Simulation summary

Compound  Method  Remark  Result
one Na atom on suspended single-layer 1H-MoSe₂ with a vacancy cluster of one Mo plus three nearest-neighbour Se atoms, cut from the top face  r2SCAN+rVV10  not checked against measurements  barrier to pass through the sheet from where it lands (from above) 1.21 eV; barrier to pass through the sheet from where it lands (from below) 1.16 eV
one Mg atom on free-standing monolayer 1T-SnS2 with one S vacancy in the upper face  RPBE on r2SCAN+rVV10 geometries  not checked against measurements; a trap on the path costs more to leave; from below, a trap on the path costs more to leave  barrier to pass through the sheet from where it lands (from above) 0.54 eV; barrier to pass through the sheet from where it lands (from below) 1.17 eV
single K atom on freestanding monolayer 1H-MoSe₂ with an O_Se substitutional defect in the upper face  HSE06+rVV10 on r2SCAN+rVV10 geometries  not checked against measurements  barrier to pass through the sheet from where it lands (from above) 7.09 eV; barrier to pass through the sheet from where it lands (from below) 6.52 eV
one Ca atom on free-standing pristine graphene  r2SCAN+rVV10  not checked against measurements; assumes that the spin changes freely  barrier to pass through the sheet from where it lands 11.41 eV
one V atom on free-standing pristine monolayer GaSe  rev-vdW-DF2 on r2SCAN+rVV10 geometries  not checked against measurements; a trap on the path costs more to leave; the highest hop lies on one face, not in the crossing  barrier to pass through the sheet from where it lands 0.07 eV
single Hf atom on freestanding pristine monolayer 1H-MoSe₂  HSE06+rVV10 on r2SCAN+rVV10 geometries  not checked against measurements; the top is a crossing of two electronic states; a lower path may be missing; a trap on the path costs more to leave; the highest hop lies on one face, not in the crossing; assumes that the spin changes freely  barrier to pass through the sheet from where it lands 0.29 eV
one Au atom on free-standing monolayer h-BN with a single B vacancy whose 3 rim atoms are replaced by O  RPBE on r2SCAN+rVV10 geometries  not checked against measurements  barrier to pass through the sheet from where it lands 3.43 eV
lone Cu atom on a substrate-free h-BN monolayer having a single vacancy at an N site  RPBE on r2SCAN+rVV10 geometries  not checked against measurements; leaving the opening costs more  barrier to pass through the sheet from where it lands (from above) 2.65 eV; barrier to pass through the sheet from where it lands (from below) 2.65 eV
one rhodium atom on an unsupported 1T-phase TiS₂ monolayer with one sulfur vacancy on the upper side  rev-vdW-DF2 on r2SCAN+rVV10 geometries  not checked against measurements; a trap on the path costs more to leave  barrier to pass through the sheet from where it lands (from above) 0.72 eV; barrier to pass through the sheet from where it lands (from below) 1.35 eV
1H-MoS₂ monolayer, free-standing, with two side-by-side S vacancies in the upper S plane and one Zr atom  r2SCAN+rVV10  not checked against measurements  barrier to pass through the sheet from where it lands (from above) 4.20 eV; barrier to pass through the sheet from where it lands (from below) 1.33 eV
one tin atom on an unsupported 1T-phase SnS₂ monolayer with one sulfur vacancy on the upper side  rev-vdW-DF2 on r2SCAN+rVV10 geometries  not checked against measurements  barrier to pass through the sheet from where it lands (from above) 2.34 eV; barrier to pass through the sheet from where it lands (from below) 2.40 eV
Sn adatom on free-standing 1H-MoSe₂ monolayer with a MoSe_6 vacancy, one Mo removed with all six nearest Se  r2SCAN+rVV10  not checked against measurements; the empty opening is metastable; the atom falls into the opening, which then holds it; leaving the opening costs more  barrier to pass through the sheet from where it lands 0.00 eV
single Li adatom on free-standing pristine monolayer h-BN under 4% biaxial tensile strain  rev-vdW-DF2 on r2SCAN+rVV10 geometries  not checked against measurements  barrier to pass through the sheet from where it lands 5.23 eV
one Ga atom on free-standing graphene with a single C vacancy  RPBE on r2SCAN+rVV10 geometries  not checked against measurements; leaving the opening costs more  barrier to pass through the sheet from where it lands 1.92 eV
lone sodium atom on a free-standing one-layer 1T-TiS₂ membrane with two S vacancies, one in each face and as near each other as possible  rev-vdW-DF2 on r2SCAN+rVV10 geometries  not checked against measurements; the empty opening is metastable; assumes that the spin changes freely  barrier to pass through the sheet from where it lands 1.95 eV
Ti adatom on freestanding 1T-PtSe₂ (monolayer) with an isolated Pt vacancy  rev-vdW-DF2 on r2SCAN+rVV10 geometries  not checked against measurements; may not be converged; the atom pulls one of the sheet's from its place; from below, a trap on the path costs more to leave  barrier to pass through the sheet from where it lands (from above) 4.72 eV; barrier to pass through the sheet from where it lands (from below) 0.25 eV
one Bi atom on free-standing monolayer GaS with one S vacancy in the upper face  HSE06+rVV10 on r2SCAN+rVV10 geometries  not checked against measurements; may not be converged  barrier to pass through the sheet from where it lands (from above) 4.36 eV; barrier to pass through the sheet from where it lands (from below) 1.88 eV
lone hafnium atom on a free-standing one-layer 1T-PtS₂ membrane with two S vacancies, one in each face and as near each other as possible  HSE06+rVV10 on r2SCAN+rVV10 geometries  not checked against measurements; may not be converged; the empty opening is metastable; a trap on the path costs more to leave; leaving the opening costs more  barrier to pass through the sheet from where it lands 0.36 eV
one Au atom on free-standing pristine monolayer InSe  rev-vdW-DF2 on r2SCAN+rVV10 geometries  not checked against measurements; may not be converged; a trap on the path costs more to leave  barrier to pass through the sheet from where it lands 0.49 eV
lone Bi adatom on a suspended h-BN sheet, one layer thick, with a tetravacancy of one N and its three neighbours, its 6 edge atoms each saturated with one H  RPBE on r2SCAN+rVV10 geometries  not checked against measurements; assumes that the spin changes freely  barrier to pass through the sheet from where it lands 2.68 eV
one Mg atom on free-standing monolayer h-BN with a four-atom hole (one N and its three neighbours)  r2SCAN+rVV10  not checked against measurements; the atom falls into the opening, which then holds it; leaving the opening costs more  barrier to pass through the sheet from where it lands 0.00 eV
single Ir atom on suspended single-layer 1H-MoS₂ with one V_S in the top face  r2SCAN+rVV10  not checked against measurements  barrier to pass through the sheet from where it lands (from above) 4.27 eV; barrier to pass through the sheet from where it lands (from below) 2.14 eV
single Y atom on freestanding pristine graphene  HSE06+rVV10 on r2SCAN+rVV10 geometries  not checked against measurements; assumes that the spin changes freely  barrier to pass through the sheet from where it lands 9.26 eV
one tantalum atom on an unsupported 1H-TaS₂ monolayer with a pair of sulfur vacancies stacked directly above one another in the two faces  rev-vdW-DF2  not checked against measurements  barrier to pass through the sheet from where it lands 2.08 eV